Simulation summary

Within PBEsol, the (001) surface of Co2Pd3Ni4 [C2/m] (22.0 Å film) is found to have a surface energy of 2.30 J/m².
Mn1 Sn2 [I4/mcm, #140] was studied in optB88-vdW, where its density of states within about 0.4 eV of the Fermi level equals 0.658 states/eV per atom, its spin polarisation near the Fermi level equals -25.92 % and its largest spin moment on one atom equals 2.335 μB. Measurements on it find an ordered moment of 2.33 μB (for Mn).
Within PBEsol, substitutional Ni on the Ru site in Fe1 Mg1 P2 Ru1 [I-4m2, #119] (1 in 5) is found to have a density of states within about 0.4 eV of the Fermi level of 0.517 states/eV per atom.
Within PBEsol+D3(BJ), the (100) surface of MgZn2SSe2 [Imm2] (9.9 Å film) (remark: doubtful: it includes the strain energy of another functional's geometry) is found to have a surface energy of 0.68 J/m².